Calculated properties

At the DFT (r2SCAN) level, TiPd4Sn in C2/m shows a minimum titanium–palladium bond distance d_min of 2.72 Å and a minimum palladium–tin bond distance d_min of 2.78 Å.

According to DFT (r2SCAN), Mo7Nb in P4/mmm, No. 123 has an optical dielectric constant (real part, 633 nm) of -1.3 and an Im(ε) at 633 nm of 31.